Simulation summary

When the process TaO2H(g) + e⁻ → TaO2(g) + H⁺(g) + 2e⁻ is calculated with PBE0-D3(BJ)//ωB97X-D3(BJ) (remark: not checked against measurements), the 0 K thermochemical threshold energy is 16.53 eV.
We ran PBE0-D3(BJ)//ωB97X-D3(BJ) on the gas-phase dissociative electron attachment e⁻ + SnH3(OSiMe3) → SnH2(OSiMe3)⁻ + H (remark: not checked against measurements) and found that its 0 K thermochemical threshold energy is 0.76 eV.
When the reaction TaF4(OH)(g) + e⁻ → TaF3(OH)(g) + F⁻(g) is calculated with PBE0-D3(BJ)//ωB97X-D3(BJ) (remark: not checked against measurements), the 0 K thermochemical threshold energy is 2.68 eV.
We ran B2GP-PLYP-D3(BJ)//ωB97X-D3(BJ) on the gas-phase ion-pair formation e⁻ + AlHEt → AlH⁻ + C2H5⁺ + e⁻ (remark: not checked against measurements) and found that its 0 K thermochemical threshold energy is 9.69 eV.